First-principles data

[PBEsol on HSE06 geometries] wurtzite GaN (space group P63mc), Ga on N's site, charge -1, spin 1/2, about Cs symmetry: spin population summed over all Ga atoms = 0.64 electrons, spin population summed over all N atoms = 0.36 electrons